DFT results

D019 TiCo3, (0001)-oriented surface, 8.2 Å thick film
functional: PBEsol
spin polarization near the Fermi level: -52.70 %
max. atomic spin moment ms: 1.368 μ_B

TiVC (I-42d, #122), (110)-oriented surface, 7.3 Å thick film
functional: v2-sregTM
spin polarization near the Fermi level: 24.10 %
max. atomic spin moment ms: 1.470 μ_B

LaIrCoO6 (P312, #149), neutral H_i center, 27-atom host supercell
functional: r2SCAN
spin polarization near the Fermi level: -35.58 %
net spin magnetization integrated over the cell: 7.987 μ_B
max. atomic spin moment ms: 1.118 μ_B

SrCo2Ga3 (Cmcm, #63), Fe_Co center, substituted fraction x = 1/8
functional: r2SCAN
spin polarization near the Fermi level: -24.14 %
max. atomic spin moment ms: 2.622 μ_B

TiBr2I (Cmcm, #63)
functional: rVV10
remark: doubtful
spin polarization near the Fermi level: 19.23 %

Co2FeSi (Fm-3m), Sb substituting for Si, 1 in 8
functional: PBEsol
remark: doubtful
spin polarization near the Fermi level: -66.10 %

Li2RuBr6 (P-31m, #162)
functional: r2SCAN+D3(BJ)
spin polarization near the Fermi level: -100 %
max. atomic spin moment ms: 1.431 μ_B

Mg15Co (P-6m2, #187), Zn_Mg center (site 5 of 5), substituted fraction x = 1/45
functional: LDA
spin polarization near the Fermi level: -24.03 %
max. atomic spin moment ms: 0.852 μ_B

L10 NiPt (P4/mmm, #123), Cd_Pt center, dopant: Cd, 6.25%
functional: r2SCAN
remark: doubtful
spin polarization near the Fermi level: -60.33 %
net spin magnetization integrated over the cell: 18.96 μ_B
max. atomic spin moment ms: 0.888 μ_B

L21 MnRh2Al, (110)-oriented surface, 4.2 Å thick film
functional: HSE06
remark: doubtful
spin polarization near the Fermi level: -34.61 %

CoPd3 (P4/mmm, #123), (110)-oriented surface, 3.8 Å thick film
functional: HSE06
remark: doubtful
spin polarization near the Fermi level: -50.45 %

perovskite LaNiO3 (R-3c, #167), Ca_La center, substituted fraction x = 1/8
functional: HSE06
spin polarization near the Fermi level: 100 %
net spin magnetization integrated over the cell: 7 μ_B
max. atomic spin moment ms: 1.161 μ_B

ScFeAl2 (P4/mmm, #123), (110)-oriented surface, 6.2 Å thick film
functional: PBEsol
remark: doubtful
spin polarization near the Fermi level: -30.78 %

V5S8 (C2/m), In substituting for V (site 3 of 3), 1 in 10
functional: PBEsol
spin polarization near the Fermi level: 21.80 %
net spin magnetization integrated over the cell: 2.305 μ_B
max. atomic spin moment ms: 1.229 μ_B

CaCu2O3 (Pmmn, #59), Cr_Ca center, substituted fraction x = 1/8
functional: HSE06
spin polarization near the Fermi level: -7.94 %
max. atomic spin moment ms: 2.596 μ_B

Nb2IrCo3 (P63/mmc), neutral Nb vacancy, 36-atom cell
functional: r2SCAN+rVV10
spin polarization near the Fermi level: -13.41 %
max. atomic spin moment ms: 1.627 μ_B

La3Cu2BiO8 (P4mm, #99), Au_Cu center (site 1 of 2), substituted fraction x = 1/4
functional: r2SCAN+rVV10
remark: doubtful
spin polarization near the Fermi level: -8.07 %

Ca2Ag2CoO2S2 (I4/mmm, #139)
functional: BEEF-vdW
spin polarization near the Fermi level: -72.85 %

Cr4AuGaC2 (P-6m2, #187), neutral Vac_Cr center (site 2 of 2), 32-atom host supercell
functional: r2SCAN
remark: doubtful
spin polarization near the Fermi level: 24.98 %
net spin magnetization integrated over the cell: 10.3 μ_B
max. atomic spin moment ms: 2.128 μ_B

Nb2WVS8 (Pmm2, #25), neutral Va_Nb center (site 2 of 2), 24-atom host supercell
functional: HSE06+D3(BJ)
remark: doubtful: the cell, or its vacuum, may be too small for this result
spin polarization near the Fermi level: -21.28 %

VFe4Al3 (P4/mmm, #123)
functional: optB86b-vdW
remark: doubtful: the average over energy may be far from the value at the Fermi level itself, and can even change the other way
spin polarization near the Fermi level: -40.54 %

NiCu3Al2 (P3m1, #156), Zn_Al center (site 1 of 4), dopant: Zn, 8.33%
functional: vdW-DF
spin polarization near the Fermi level: -5.68 %
max. atomic spin moment ms: 0.171 μ_B

CaMnFeSi2 (I-4m2, #119), (100)-oriented surface, 7.7 Å thick film
functional: r2SCAN
remark: doubtful
spin polarization near the Fermi level: 4.32 %

CeCuOTe (P4/nmm, #129), (100)-oriented surface, 4.0 Å thick film
functional: PBEsol
spin polarization near the Fermi level: 99.45 %
max. atomic spin moment ms: 0.839 μ_B

SrMnSb2 (P4/nmm, #129)
functional: rVV10
remark: not the ground state; doubtful
spin polarization near the Fermi level: -18.10 %

Ca6VO8 (Fm-3m, #225), Y_Ca center, substituted fraction x = 1/12
functional: r2SCAN
spin polarization near the Fermi level: 100 %
net spin magnetization integrated over the cell: 3 μ_B
max. atomic spin moment ms: 1.405 μ_B

Mg2FeGa3 (P63/mmc), (10-10) surface, 13.5 Å film
functional: HSE03
remark: doubtful
spin polarization near the Fermi level: -5.79 %

CoCu6Al (R-3m, #166), (11-20)-oriented surface, 10.1 Å thick film
functional: PBEsol
remark: doubtful
spin polarization near the Fermi level: -53.57 %

Cr2Al3 (P4132), (001) surface, 11.3 Å film
functional: rev-vdW-DF2
remark: doubtful: the cells may be in different spin or electronic states, so their differences needn't come from the stated change
spin polarization near the Fermi level: -1.22 %

YMnAu4, (110) thin film, ≈8 Å thick, Au → Ag substitution at the outermost Au sites
functional: r2SCAN
remark: doubtful
spin polarization near the Fermi level: -19.07 %

Fe5Co4Pd (P4/m, #83), (101)-oriented surface, 10.4 Å thick film
functional: HSE06
remark: doubtful
spin polarization near the Fermi level: 64.98 %

ErTl (Pm-3m, #221), (110)-oriented surface, 5.3 Å thick film
functional: r2SCAN
spin polarization near the Fermi level: -67.34 %
max. atomic spin moment ms: 2.827 μ_B